## PbTi3O7 in P21/m, titanium interstitial
DFT-HSE06 results
transition level above valence band (+4/+3): 2.74 eV
transition level below conduction band (+4/+3): 0.57 eV
transition level above valence band (+3/+2): 3.17 eV
transition level below conduction band (+3/+2): 0.14 eV

## CuGa2AsS2 in I-4m2, carbon substitutional on arsenic
DFT-HSE06 results
transition level above valence band (0/-1): 0.07 eV
transition level below conduction band (0/-1): 1.09 eV

## Cd3SeS2 in Fdd2, cadmium vacancy defect, Wyckoff position 16b at (0.01, 0.08, 0.5)
r2SCAN+rVV10 with HSE06 band edges results
remark: further charges may be stable
transition level above valence band (+2/0): 0.52 eV
transition level below conduction band (+2/0): 1.37 eV
transition level above valence band (-1/-2): 1.09 eV
transition level below conduction band (-1/-2): 0.80 eV

## baddeleyite-type HfO2, complex formed by a carbon substitutional on oxygen and a lithium interstitial
PBE0 results
remark: C_O–Li_i(+5) may not be converged
transition level above valence band (+5/+1): 3.01 eV

## 4H-SiC, complex formed by an oxygen substitutional on carbon and a titanium substitutional on silicon
DFT-HSE06 results
transition level above valence band (+2/+1): 1.57 eV
transition level below conduction band (+2/+1): 1.57 eV
transition level above valence band (+1/0): 2.28 eV
transition level below conduction band (+1/0): 0.86 eV
transition level above valence band (0/-1): 2.62 eV
transition level below conduction band (0/-1): 0.52 eV

## YMgAlSe4 in Imma, Si on Al's site
DFT-HSE06 results
transition level above valence band (+1/0): 1.37 eV
transition level below conduction band (+1/0): 0.02 eV

## ordered Hf0.5Zr0.5O2 in Pc, tungsten substitutional on hafnium, atomically ordered alloy
DFT-HSE06 results
transition level above valence band (+2/+1): 3.06 eV
transition level below conduction band (+2/+1): 2.53 eV
transition level above valence band (+1/0): 3.43 eV
transition level below conduction band (+1/0): 2.15 eV
transition level above valence band (0/-1): 4.73 eV
transition level below conduction band (0/-1): 0.86 eV

## ordered Cd0.75Zn0.25Se in P-43m, hydrogen interstitial
DFT-HSE06 results
transition level above valence band (+1/0): 1.68 eV
transition level below conduction band (+1/0): 0.02 eV

## Cs3LiTi7O16 in P1, Ba on Cs's site, site 1a at 0.69 0.32 1.02
r2SCAN with HSE06 band edges results
remark: further charges may be stable
transition level above valence band (+1/0): 3.85 eV
transition level below conduction band (+1/0): 0.71 eV

## ZnBeSe2 in I-42d, zinc antisite on the selenium site
DD-RSH-CAM results
transition level above valence band (-1/-2): 3.69 eV
transition level below conduction band (-1/-2): 0.35 eV

## KAuS5 in Ibam, arsenic substitutional on sulfur, on the crystallographic 16k site with (x, y, z) = (0.21, 0.18, 0.11)
DFT-HSE06 results
transition level above valence band (+1/0): 0.66 eV
transition level below conduction band (+1/0): 1.96 eV
transition level above valence band (0/-1): 1.72 eV
transition level below conduction band (0/-1): 0.90 eV

## Lu2SiO5 in P21/c, aluminum substitutional on silicon
r2SCAN with HSE06 band edges results
remark: further charges may be stable
transition level above valence band (0/-1): 1.49 eV
transition level below conduction band (0/-1): 4.86 eV